La₄GaTe₃ in #65 was studied in r2SCAN+rVV10, where its shear modulus equals 29 GPa and its Young's modulus equals 73 GPa.
Mn₂Co₂NiRhSn₂ in #115 was studied in r²SCAN, where its shear modulus equals 79 GPa and its Young's modulus equals 204 GPa.
YCo₄B in #191 was studied in r²SCAN, where its shear modulus equals 77 GPa and its Young's modulus equals 200 GPa.
CuHgBeAlTe₄ in #7 was studied in r²SCAN, where its shear modulus equals 26 GPa and its Young's modulus equals 66 GPa.
Within r2SCAN+U, KBaPbF₅ in #156 is found to have a shear modulus of 11 GPa and a Young's modulus of 29 GPa.
Within r²SCAN, Mg₂VRh₄Al in #227 is found to have a shear modulus of 96 GPa and a Young's modulus of 245 GPa.
Within r²SCAN, TiRu4Ga5 in P4/nmm is found to have a shear modulus of 97 GPa and a Young's modulus of 251 GPa.
Within r²SCAN, Y₄Mg₃Si₂ in #38 is found to have a shear modulus of 29 GPa and a Young's modulus of 74 GPa.
Within r²SCAN, Ti4C3Cl in P63/mmc is found to have a shear modulus of 97 GPa and a Young's modulus of 243 GPa.
Cs₂Cu₃O₄ in #166 was studied in r2SCAN+U+rVV10, where its shear modulus equals 17 GPa and its Young's modulus equals 46 GPa.
Within r²SCAN, WCo₆Pt in #38 is found to have a shear modulus of 81 GPa and a Young's modulus of 216 GPa.
Within r2SCAN+rVV10, BaLaPd2 in Pmmn is found to have a shear modulus of 14 GPa and a Young's modulus of 39 GPa.
Ni₆IrIn in #225 was studied in r²SCAN, where its shear modulus equals 96 GPa and its Young's modulus equals 249 GPa.
Within r2SCAN+rVV10, CaY₅Si₆Te₁₈ in #1 is found to have a shear modulus of 13 GPa and a Young's modulus of 32 GPa.
Within r2SCAN+rVV10, KAc₂SbTe₂ in #164 is found to have a shear modulus of 20 GPa and a Young's modulus of 50 GPa.
Within r²SCAN, CsPa₂P₃ in #164 is found to have a shear modulus of 30 GPa and a Young's modulus of 77 GPa.
Sc₂Hf₂GeSi₂Se in #63 was studied in r²SCAN, where its shear modulus equals 73 GPa and its Young's modulus equals 180 GPa.
Within r²SCAN, Sc₄C₂SBr in #166 is found to have a shear modulus of 72 GPa and a Young's modulus of 177 GPa.
Within r²SCAN, Fe₆GaSb₃ in #176 is found to have a shear modulus of 34 GPa and a Young's modulus of 89 GPa.
Within r²SCAN, CuAu₆Ga₂ in #189 is found to have a shear modulus of 23 GPa and a Young's modulus of 65 GPa.
ilmenite-type TiSnO3 in R-3 was studied in r²SCAN, where its shear modulus equals 24 GPa and its Young's modulus equals 57 GPa.
Ac₃IrC₄ in #12 was studied in r2SCAN+rVV10, where its shear modulus equals 35 GPa and its Young's modulus equals 93 GPa.
LiY₂CuSe₄ in #10 was studied in r²SCAN, where its shear modulus equals 28 GPa and its Young's modulus equals 70 GPa.
Within r²SCAN, TiNi in #62 is found to have a shear modulus of 58 GPa and a Young's modulus of 154 GPa. When TiNi (austenite, Pm-3m) is measured, the Young's modulus is 83 GPa (approximate value). When TiNi (phase not stated) is measured, the shear modulus is 27 GPa (parent (austenite) phase).
Within r2SCAN+U, ZnV₂O₄ in #88 is found to have a shear modulus of 72 GPa and a Young's modulus of 191 GPa.
Within r²SCAN, Hf₃TiB₈O₂₀ in #1 is found to have a shear modulus of 142 GPa and a Young's modulus of 353 GPa.
Within r2SCAN+rVV10, TbLuBr₃ in #55 is found to have a shear modulus of 13 GPa and a Young's modulus of 31 GPa.
Within r²SCAN, K₂Ag₃Au₇ in #44 is found to have a shear modulus of 29 GPa and a Young's modulus of 78 GPa.
Within r²SCAN, HfTi₂AlN in #63 is found to have a shear modulus of 115 GPa and a Young's modulus of 276 GPa.
AgCu₂TaSe₄ in #28 was studied in r²SCAN, where its shear modulus equals 18 GPa and its Young's modulus equals 44 GPa.
hcp Al was studied in r²SCAN, where its shear modulus equals 29 GPa and its Young's modulus equals 80 GPa. Experiment gives Al (Fm-3m) a shear modulus of 26.2 GPa (high purity, annealed). Experiment gives Al (fcc, Fm-3m) a Young's modulus of 68.9 GPa.
Within r²SCAN, TiTa₅C₄ in #12 is found to have a shear modulus of 136 GPa and a Young's modulus of 348 GPa.